Within HSE06, the Ni_Co defect in Heusler Co₂FeSi (on 1 of 16 sublattice sites) is found to have a density of states N(E) averaged over approximately EF ± 0.4 eV of 0.114 states/eV per atom, a spin polarisation near the Fermi level of 95.54 %, a net μ_spin per cell of 49 μ_B and a max. atomic spin moment ms of 3.359 μ_B.
Na substituting for Ge in A15 Nb3Ge in Pm-3n (1 in 8) was studied in PBEsol, where its density of states N(E) averaged over approximately EF ± 0.4 eV equals 1.082 states/eV per atom.
Within PBEsol, CaMn4Ge6 in I-42m is found to have a density of states N(E) averaged over approximately EF ± 0.4 eV of 0.681 states/eV per atom, a spin polarisation near the Fermi level of -39.98 %, a polycrystalline shear modulus in the Voigt-Reuss-Hill approximation of 59.50 GPa, a Young's modulus (Voigt–Reuss–Hill average) of 154.1 GPa, a C11 of 218.6 GPa and a C12 of 57.55 GPa.
Within PBEsol, the Au_Co defect in Nb₃Mo₃CoAl in R3, #146 (on 1 of 4 sublattice sites) is found to have a density of states N(E) averaged over approximately EF ± 0.4 eV of 1.054 states/eV per atom, a spin polarisation near the Fermi level of -0.29 %, a net μ_spin per cell of 4.945 μ_B and a max. atomic spin moment ms of 0.970 μ_B.
The Pt_Pd defect in PdAu₃Ag₅Sn₃ in P3m1, #156 (on 1 of 4 sublattice sites) was studied in HISS, where its density of states N(E) averaged over approximately EF ± 0.4 eV equals 0.274 states/eV per atom.
Mg₉Zr₃Zn₂Cu₂₂ in P31m, #157 (two widely spaced dopants) was studied in SG4, where its density of states N(E) averaged over approximately EF ± 0.4 eV equals 0.413 states/eV per atom.
Ta substituting for Ti in HfTiSe3Te in P21/m (1 in 4) was studied in HSE06+D3(BJ), where its density of states N(E) averaged over approximately EF ± 0.4 eV equals 0.285 states/eV per atom.
Within r2SCAN, a neutral W-on-Si antisite (site 1 of 5) in W3MoGeSi7 in Imm2 (36-atom cell) is found to have a density of states N(E) averaged over approximately EF ± 0.4 eV of 0.273 states/eV per atom.
Within PBEsol, a neutral Tc interstitial in CsTcCl6 in R-3m (32-atom cell) is found to have a density of states N(E) averaged over approximately EF ± 0.4 eV of 0.941 states/eV per atom.
Within rMS-RPBEl, the Pb_In defect in Zr₃Pd₂In in P4/mmm, #123 (on 1 of 4 sublattice sites) is found to have a density of states N(E) averaged over approximately EF ± 0.4 eV of 0.846 states/eV per atom.
Within r2SCAN+D3(BJ)-ATM, the Oᵢ⁰ defect in Ca₅Mg in P4/mmm, #123 (24 atoms/cell) is found to have a density of states N(E) averaged over approximately EF ± 0.4 eV of 0.961 states/eV per atom.
Within HSEsol, Zr₄RhCu₃ in R3̄m, #166 is found to have a density of states N(E) averaged over approximately EF ± 0.4 eV of 0.638 states/eV per atom.